Simulation summary

At the OFR2 level, Na3LiPtO4 (Cm) (remark: doubtful: it includes the strain energy of another functional's geometry) shows a mixing energy relative to Li4PtO4 and Na4PtO4 in the I4/m structure of 26.06 meV atom⁻¹.